DFT results

| Formula | Space group | Case | Method | Remark | Result |
|---|---|---|---|---|---|
| Pt1 Ru1 W2 | P4/mmm, #123 | on the lattice of W2RuNi | DFT (LDA) | - | ⟨vF⟩ 7.104 10⁵ m/s |
| Ga1 Mn2 Re1 | Fm3̄m, #225 | - | DFT-PBEsol | - | ⟨vF⟩ 2.588 10⁵ m/s; polycrystalline shear modulus in the Voigt-Reuss-Hill approximation 117.8 GPa; E_Hill 310.3 GPa; elastic constant C11 406.6 GPa; elastic constant C12 220.8 GPa; elastic constant C44 138.1 GPa |
| Pd2 Si1 | I4/mmm, #139 | +1.12% shear strain between [100] and [001] | DFT (r2SCAN) | doubtful | ⟨vF⟩ 8.275 10⁵ m/s |
| NiAs-type zirconium monotelluride | - | - | vdW-DF3-opt2 | doubtful | ⟨vF⟩ 3.092 10⁵ m/s |
| Sc2OsNi | P4/mmm | - | revTPSS | - | ⟨vF⟩ 4.705 10⁵ m/s |
| hafnium nitride | P6₃/mmc, #194 | -2.25% uniaxial strain along [0001], other dimensions held | MS-PBEl | doubtful | ⟨vF⟩ 5.263 10⁵ m/s |
| Hf2Sn | I4/mmm | +3% biaxial strain in the (001) plane | DFT (r2SCAN) | - | ⟨vF⟩ 3.563 10⁵ m/s; energy relative to the unstrained structure 25.66 meV/atom; direction-averaged in-plane stress σip (positive for tension) 6.082 GPa |
| CrP | I41md | on the lattice of VP | DFT (r2SCAN) | - | ⟨vF⟩ 1.785 10⁵ m/s; maximum local spin moment 1.406 Bohr magnetons |